First-principles data

Q: What does ωB97X-D3(BJ) give for the gas-phase protolysis Ta(CH3)3Cl2 + CH3OH → Ta(CH3O)(CH3)3Cl + HCl?
A: The ΔS‡ (298 K, 1 bar, singlet path, vs. separated reactants) is -160.8 J/(mol K) and the zero-point vibrational energy contribution to the enthalpy of activation from separated reactants along the singlet path is -6.2 kJ/mol.